Calculated properties

Within DFT (PBEsol), rhombohedral InGa₂B₂Sb₅ [R3m, no. 160] is found to have a bulk modulus B0 of 60 GPa.